Simulation summary

Task: estimate the r2SCAN+rVV10 result for RbEuAsS₃ (P2₁/c).
Answer: size of the Eu NMR quadrupolar coupling C_Q 188 MHz, maximum europium nuclear quadrupole resonance (NQR) frequency 52.2 MHz, electric field gradient V_zz at As -18.7 ×10²¹ V/m², EFG asymmetry (As) 0.26, size of the As NMR quadrupolar coupling C_Q 141 MHz and maximum arsenic nuclear quadrupole resonance (NQR) frequency 71.2 MHz

Q: What does DFT (r2SCAN) give for BaNbVO₆ (P3)?
A: The size of the Nb NMR quadrupolar coupling C_Q is 43.3 MHz, the maximum niobium nuclear quadrupole resonance (NQR) frequency is 7.21 MHz, the electric field gradient V_zz at V is 1.06 ×10²¹ V/m², the EFG asymmetry (V) is 0.00, the size of the V NMR quadrupolar coupling C_Q is 1.33 MHz and the maximum vanadium nuclear quadrupole resonance (NQR) frequency is 0.285 MHz.

Task: estimate the DFT (r2SCAN) result for Zr₃Ir₂AuAl₃ (P6̄2m).
Answer: size of the Al NMR quadrupolar coupling C_Q 7.03 MHz and maximum aluminum nuclear quadrupole resonance (NQR) frequency 1.92 MHz

Task: estimate the DFT (r2SCAN) result for Cs₄KLiGa₂F₁₂ (R3̄m).
Answer: size of the Li NMR quadrupolar coupling C_Q 0.085 MHz, maximum lithium nuclear quadrupole resonance (NQR) frequency 0.042 MHz, electric field gradient V_zz at Ga -0.56 ×10²¹ V/m², EFG asymmetry (Ga) 0.00, size of the Ga NMR quadrupolar coupling C_Q 2.33 MHz and maximum gallium nuclear quadrupole resonance (NQR) frequency 1.16 MHz

Task: estimate the DFT (r2SCAN) result for LaPtAl2Ge (I4mm).
Answer: size of the Al NMR quadrupolar coupling C_Q 12.5 MHz, maximum aluminum nuclear quadrupole resonance (NQR) frequency 3.54 MHz, electric field gradient V_zz at Ge -1.47 ×10²¹ V/m², EFG asymmetry (Ge) 0.00, size of the Ge NMR quadrupolar coupling C_Q 6.97 MHz and maximum germanium nuclear quadrupole resonance (NQR) frequency 1.16 MHz

Task: estimate the r2SCAN+rVV10 result for K3IBrCl (P21/m).
Answer: size of the Br NMR quadrupolar coupling C_Q 12.9 MHz, maximum bromine nuclear quadrupole resonance (NQR) frequency 7.14 MHz, electric field gradient V_zz at Cl -0.77 ×10²¹ V/m², EFG asymmetry (Cl) 0.51, size of the Cl NMR quadrupolar coupling C_Q 1.53 MHz and maximum chlorine nuclear quadrupole resonance (NQR) frequency 0.797 MHz

Task: estimate the DFT (r2SCAN) result for Tutton salt Rb₂Zn(SO₄)₂·6H₂O.
Answer: size of the Zn NMR quadrupolar coupling C_Q 9.95 MHz, maximum zinc nuclear quadrupole resonance (NQR) frequency 2.88 MHz, electric field gradient V_zz at S -0.66 ×10²¹ V/m², EFG asymmetry (S) 0.63, size of the S NMR quadrupolar coupling C_Q 1.11 MHz and maximum sulfur nuclear quadrupole resonance (NQR) frequency 0.589 MHz

Q: What does DFT (r2SCAN) give for Hf₂ZrPt₂ (P4/mbm)?
A: The size of the Zr NMR quadrupolar coupling C_Q is 39.4 MHz and the maximum zirconium nuclear quadrupole resonance (NQR) frequency is 11.8 MHz.

Task: estimate the r2SCAN+rVV10 result for PtAu₂In₂Bi₂ (C2/m).
Answer: size of the Bi NMR quadrupolar coupling C_Q 217 MHz and maximum bismuth nuclear quadrupole resonance (NQR) frequency 36.2 MHz

Q: What does DFT (r2SCAN) give for La₂Pt₃ZnSi₄ (P4̄m2)?
A: The size of the Zn NMR quadrupolar coupling C_Q is 11.4 MHz and the maximum zinc nuclear quadrupole resonance (NQR) frequency is 3.43 MHz.

Task: estimate the DFT (r2SCAN) result for NiPd₆Sb (C2/m).
Answer: size of the Sb NMR quadrupolar coupling C_Q 97.5 MHz and maximum antimony nuclear quadrupole resonance (NQR) frequency 29.3 MHz

Task: estimate the r2SCAN+rVV10 result for Tl₃BiSc₂Se₆ (C2/m).
Answer: size of the Sc NMR quadrupolar coupling C_Q 1.05 MHz and maximum scandium nuclear quadrupole resonance (NQR) frequency 0.221 MHz